We ran rev-vdW-DF2 on the reaction cyclo[C(CHCH2)CHCHCHCH]* + O* → cyclo[C(CHCH)CHCHCHCH]* + OH* on Ru(10-11) and found that its C-H separation at the saddle point for the dissociating bond is 1.49 angstrom, its r(H···O) of the newly forming bond in the transition structure is 1.25 angstrom, its ν‡ (magnitude of the imaginary frequency, fixed slab) is 1547 cm⁻¹, its Q<sub>ads</sub>^TS (Bader, net) is -1.55 e and its ZPE(TS) − ZPE(reactant state) is -0.14 eV.
We ran PBEsol on Zn-vacancy-assisted migration of Zn-site In in wurtzite zinc oxide (path: the lowest for long-range travel within one plane, charge -1) (remark: a rival form or path lies close; not checked against measurements) and found that its ΔP<sub>min</sub>, lowest principal value of the transition-state elastic dipole tensor less the orientational average of the ground-state one (P > 0 for expansion) is -2.1 eV, its middle eigenvalue of ΔP = P<sub>saddle</sub> − ⟨P<sub>ground</sub> state⟩, with ⟨ ⟩ the average over orientations (positive for lattice expansion) is 0.5 eV and its maximum eigenvalue of the elastic dipole difference P<sub>saddle</sub> − ⟨P<sub>gs</sub>⟩, with ⟨ ⟩ the average over orientations (positive = expansive) is 5.8 eV.
When the recoil ejection of SiH from the surface of Si(100)-(2×1), with one NH2 and one H on each dimer, and every NH2 on the same side of the row (kick along the outward normal to the group SiH as a whole, which has 3 Si-Si bonds to the surface and whose Si lies 2.28 Å below the highest atom, 1.18 nm² cell at 0 K) is calculated with r²SCAN, the mean length of its Si-Si bonds to the surface (before the kick) is 2.38 Å, the Si-H bond length within the group (before the kick) is 1.50 Å and the group Bader charge q<sub>Bader</sub> before recoil is -0.06 e.
We ran HSE06 on LuRu3B2 [P6/mmm] (remark: not checked against measurements; the lattice has imaginary phonons at 295 K in one or more functionals; this method has a lower state, which isn't used) and found that its ρ₀λ product along a (constant mean free path approximation) is 12.7 ×10⁻¹⁶ Ω m², its ρ₀λ product along c (constant mean free path approximation) is 7.54 ×10⁻¹⁶ Ω m² and its product of bulk resistivity and electron mean free path, averaged over current directions, with constant mean free path is 10.3 ×10⁻¹⁶ Ω m².